Computed values

self-consistent HSE06 on r²SCAN+rVV10 geometries run on short-circuited Pt(111)/Hf0.5Zr0.5O2(001)/Pt(111) capacitor with a polar Pca2_1 film, 8 cation layers thick, ordered alloy, fcc Pt strained to match the film, abrupt interfaces, single domain, polarization relative to cubic fluorite (remark: the same calculation in HSE06 missed its lab check; the electrode is strained by up to 5.7%; an electrode reconstructed; a hybrid is unreliable in the metal) finished: n-type SBH (polarization away from the interface) = 3.34 eV, electron SBH at the interface on the head side of the polarization vector = 3.45 eV, hole Schottky barrier height with polarization pointing away from the interface = 2.41 eV, EF − EV at the interface that the polarisation points towards = 2.31 eV
r²SCAN run on amorphous In-Ga mixed oxide with a molar In-to-Ga ratio of 3:1, In atom (bonded to 5 O; 3.95 Å from the defect) at interstitial H (charge -1; as H on metal; nearest metals In at 1.8 Å, In at 2.1 Å, In at 3.1 Å, In at 3.5 Å and In at 3.7 Å) (remark: such values missed their lab check, which had only other elements; a learned potential made the glass; usually not the lowest form at this charge) finished: ¹¹⁵In nuclear quadrupole coupling constant (C_Q) = 238 MHz, ηQ = 0.48
r²SCAN on HSE06 geometries run on monoclinic hafnium oxide (space group #14), O-site As (AsO), charge 0, spin 1/2, on the O site with 3 Hf at a mean 2.08 Å, about C1 symmetry, nucleus: O with 4 Hf at 2.16 to 2.24 Å, 2.79 Å from the atom with the most spin (remark: this charge is never the stable one) finished: ¹⁷O NQCC = -0.52 MHz, spin density integrated over the atom's Voronoi cell = 0.078 electrons
r²SCAN run on Ir (space group Fm-3m), Ru on Ir's site at the coherent twin boundary on (111) (remark: not checked against measurements) finished: segregation energy at the site closest to the fault plane (negative = bound) = -0.042 eV
r²SCAN+rVV10 run on α-cristobalite SiO2(101) slab with single (Q3) silanols at a coverage of 4.9 nm⁻², C atom (in C13H17Hf; bonded to 3 H and C; one of 2 alike) of the adsorbed product of the step O-H* + Hf(MeCp)2Me(OMe) → O-Hf(MeCp)2Me* + MeOH, at a coverage of 0.61/nm² (remark: the product may have lower forms) finished: carbon–hydrogen bond length = 1.09 angstrom, C–C bond length = 1.49 angstrom, vertical offset Δz from the highest non-H atom of the pre-adsorption surface = 1.1 angstrom
PBEsol (partly with r²SCAN force constants) + T-matrix and Boltzmann transport run on MgO (magnesium oxide) (space group #225), O-site B (BO), 1E20 defects/cm3 of charge +3, B shifted off its lattice site (interstitial-like, adjacent vacancy), phonon scattering by carriers not included (remark: the same calculation in r2SCAN missed its lab check on dopants that give free carriers; the defect's scattering is probably a little low) finished: mean inverse phonon lifetime at 2 THz from defect-induced force-constant changes alone = 10 ns⁻¹, mean inverse phonon lifetime at 3 THz from defect-induced force-constant changes alone = 49 ns⁻¹, mean inverse phonon lifetime at 4 THz from defect-induced force-constant changes alone = 180 ns⁻¹, mean inverse phonon lifetime at 6 THz from defect-induced force-constant changes alone = 230 ns⁻¹, mean inverse phonon lifetime at 8 THz from defect-induced force-constant changes alone = 230 ns⁻¹, mean inverse phonon lifetime at 12 THz from defect-induced force-constant changes alone = 280 ns⁻¹
scalar-relativistic r²SCAN run on free pair of neutral nitrogen and ruthenium atoms, μ < 0 if Ru is δ−, lowest-energy electronic solution found finished: permanent dipole moment (PDM) at R = 0.45 Å = 0.73 D, permanent dipole moment (PDM) at R = 0.5 Å = 0.23 D, permanent dipole moment (PDM) at R = 0.6 Å = -4.81 D, permanent dipole moment (PDM) at R = 0.7 Å = -3.73 D, permanent dipole moment (PDM) at R = 0.8 Å = -3.21 D, permanent dipole moment (PDM) at R = 0.9 Å = -2.69 D
r²SCAN+rVV10//rev-vdW-DF2 run on reaction Rh(cod)(Cp)* + O* → Rh(cod)* + cyclo[CH(O)CHCHCHCH]* on Rh(111) precovered with 7.6 O per nm², 1.57 nm² cell, cod: 1,5-cyclooctadiene (remark: the same calculation in rev-vdW-DF2 missed its lab check on clean surfaces' barriers; the layer rearranges into a higher form than its reference, and a lower one may exist; the barrier may be too high, as the path starts above the reactants' lowest state; the search may have missed a lower arrangement of the layer; the barrier may be too low, as DFT didn't follow the whole path; the path may rise further; only an estimate, as no saddle converged; the slab's lower magnetic state isn't used) finished: energy barrier measured from the isolated adsorbed reactants = 1.63 eV